We ran r²SCAN, from the elastic constants on rhombohedral YIn(BO3)2 (R-3) and found that its compressional wave speed in the polycrystal is 7.22 km s⁻¹, its vt (polycrystal) is 3.74 km s⁻¹ and its ΘD (elastic) is 548 K. When olivine Mn2GeS4 is calculated with DFT (r2SCAN), the magnetic moment is 0.00 μB/atom. We ran BSE on r²SCAN on tetragonal ordered Mg0.5Zn0.5SiP2 (I-4) and found that its P K-edge linear dichroism is 0.08 Mb and its redshift of the first phosphorus K-edge peak from the conduction band onset by the Bethe-Salpeter equation is -0.5 eV. We ran r²SCAN+rVV10 on Ti4MnBi2 (I4/mcm) and found that its maximum local magnetic moment is 2.27 Bohr magnetons, its magnetisation μ0M is 0.08 T, its absolute DOS spin polarization at EF is 70 % and its ferromagnetic stabilization energy relative to the lowest competing magnetic order is 24 meV per magnetic atom.